Crystal  Space group  Case  Method  Remark  Result
carbon (C)  Fd-3m, #227  Cd_C center, charge 0, spin 1, about C3v symmetry, nucleus: Cd with 12 C at 1.89 to 2.57 Å, part of the defect, 1.92 Å from the atom with the most spin  PBEsol on HSE06 geometries  -  Voronoi spin population of the atom 0.228 electrons
substitutional Ru on Al sites at the NiAl(110)/O-terminated α-quartz SiO2(0001) coincidence interface  -  substituting on the most open Al site, one solute atom per 1.74 nm², matched at 15:8 surface cells, rotated by 30°, SiO2 strained by 2.9% and 0.8%  r2SCAN  not checked against measurements; an idealized interface, with no sites tried inside the SiO2; the partner has distorted  ΔE_seg from a substitutional site in bulk NiAl (negative = attractive) 0.16 eV
the reaction RhCl2* → RhCl* + Cl* on Rh(211) precovered with 3.7 P per nm²  -  1.07 nm² cell  rev-vdW-DF2  this method missed its lab check on clean surfaces' barriers  E_a from the adsorbed reactant 0.05 eV; reverse activation barrier from the separately adsorbed products 0.48 eV; difference in gas-referenced transition-state energy between the covered and clean surfaces (covered − clean) 0.63 eV
c-boron nitride  -  Fe_B center, μ_tot(q = +1) = 4 μB, μ_tot(q = 0) = 5 μB, q = +1 in a metastable atomic configuration  DD-r2SCAN  a lower electronic state was found  charge-state transition level (+/0) referenced to the VBM 0.68 eV; donor ionization energy (+/0) 6.00 eV